Computed values

r2SCAN+D3(BJ) predicts that bixbyite In2O3 [Ia-3] (-1.5% biaxial strain in the (111) plane) has a mean electronic dielectric constant ε$_∞$ of 4.272 and a directionally averaged long-wavelength refractive index of 2.067. As measured, unstrained In2O3 (Ia-3) has an electronic permittivity of 3.95. As measured, unstrained In2O3 (cubic, Tl2O3 type, Ia-3) has a refractive index of 2.08 (at 589.3 nm).

hybrid DFT (HSE06) gives W2RuNi [Pmm2] (+1% uniaxial strain along [001]) (remark: without LO-TO splitting) an ω$_{max}$(Γ) of 234 1/cm.

AM05 gives LaIrGa$_3$ [#107] a computed bandgap energy of 0.00 eV.

DFT-PBEsol predicts that ZrTi$_2$O$_6$ [#8] has a wavenumber of the lowest-lying optical phonon at the Brillouin zone centre (negative if imaginary) of 102.9 1/cm, a mean electronic dielectric constant ε$_∞$ of 5.928 and a directionally averaged long-wavelength refractive index of 2.435.

DFT (r2SCAN) gives Ti$_2$NbSi$_2$ [#127] (under uniaxial strain of +1.5% in the [110] direction) a N(E) within ~0.2 eV of E$_F$ of 0.445 states/eV per atom, a strain energy of 2.973 meV/atom and a σ (uniaxial, tension positive) of 4.097 GPa.

rVV10 predicts that TaSn$_3$Se$_8$ [#10] has a wavenumber of the lowest-lying optical phonon at the Brillouin zone centre (negative if imaginary) of -94.88 1/cm.

DFT-PBEsol predicts that SrGa$_2$Bi [#123] has a computed bandgap energy of 0.00 eV.

B3PW91 gives CuIn2AsSe2 [I-4m2] (on the lattice of CuIn2AsTe2) a computed bandgap energy of 0.23 eV.

HSE06+D3(BJ) predicts that GaSbSeTe2 [C2/m] (remark: doubtful: it relaxed to a cell whose proportions differ from the given one's by over 8%) has a computed bandgap energy of 0.22 eV.

r2SCAN+SOC gives In$_2$SeBr$_4$ [#139] a volume per atom of 34.9 Å^3/atom.

vdW-DF-C09 gives Cu$_3$C [#182] a N(E) within ~0.2 eV of E$_F$ of 0.660 states/eV per atom, a G$_H$ of 22.51 GPa, a Hill-averaged Young's modulus of 64.66 GPa, a c$_{11}$ of 210.5 GPa, a c$_{12}$ of 178.5 GPa and a c$_{13}$ of 141.6 GPa.

PBEsol+DMFT predicts that TaNbW$_2$C$_2$ [#156] has a computed bandgap energy of 0.00 eV.

DFT (r2SCAN) gives Pb$_3$Mg$_3$Se$_5$Te [#156] a calculated density of 5.029 g/cm3, a mean nearest-neighbour distance of 2.721 Å, a unit-cell parameter a of 4.394 Å, a c-axis lattice parameter of 24.03 Å and a ⟨d$_{NN}$⟩ (Pb site, 4-fold coordination) of 2.978 Å.

WC gives SrPbS$_2$ [#123] a computed bandgap energy of 0.84 eV.

MACE-MPA-0 (machine-learned potential) predicts that Ga$_2$Al$_2$TeS$_3$Se$_2$ [#1] has a volume per atom of 25.8 Å^3/atom.

PET-OMat-S (machine-learned potential) gives germanium disulfide [#122] (+3% (001) biaxial strain, out-of-plane dimension fixed) a wavenumber of the lowest-lying optical phonon at the Brillouin zone centre (negative if imaginary) of 80.60 1/cm.

hybrid DFT (HSE06) gives MgGaAlO$_4$ [#74] a calculated density of 4.442 g/cm3, a mean nearest-neighbour distance of 1.934 Å, a unit-cell parameter a of 5.762 Å, a unit cell dimension b of 5.839 Å, a c-axis lattice parameter of 8.223 Å and a ⟨d$_{NN}$⟩ (Ga site, 6-fold coordination) of 1.984 Å.

DFT-PBEsol gives Ca$_2$HfZrSb$_4$ [#10] a wavenumber of the lowest-lying optical phonon at the Brillouin zone centre (negative if imaginary) of 52.75 1/cm.

DFT-PBEsol predicts that silver tellurate [#70] has a volume per atom of 15.4 Å^3/atom.

SevenNet-l3i5 (machine-learned potential) gives Pb$_3$Ge$_5$ [#25] a formation enthalpy of 0.15 eV/atom.

DFT (r2SCAN) predicts that CaEr$_2$S$_3$ [#164] has a formation enthalpy of -2.36 eV/atom.

r2SCAN+D3(BJ) predicts that monoclinic RbTaOI4 [C2] has a formation enthalpy of -1.58 eV/atom.

SCAN+rVV10 predicts that AuAl$_4$Si [#123] has a volume per atom of 17.6 Å^3/atom.

HISS predicts that ScSbNi$_2$O$_6$ [#146] (remark: not the ground state) has a computed bandgap energy of 5.50 eV.